Simulation summary

At the HSEsol level, GeO4Ti (No. 149) (+1% biaxial strain in the (0001) plane, other dimensions held) shows a theoretical band gap of 5.64 eV.
According to PET-MAD-S 1.6 (machine-learned potential), Ge5Si3 (P3m1) (+1.5% biaxial strain in the (0001) plane) has an energy relative to the unstrained cell of 5.062 meV/atom and a mean in-plane stress, positive in tension of 2.436 GPa.
According to DFT (LDA), gold gallium sulfide (AuGaS3) (No. 9) (remark: doubtful: it includes the strain energy of another functional's geometry) has an energy of formation of -0.31 eV per atom.
At the MACE-MPA-0 (machine-learned potential) level, platinum cobalt nickel silicide (PtCoNi2Si4) (No. 6) shows a shear modulus (Hill average) of 79.76 GPa and a Young's modulus (Hill average) of 207.6 GPa.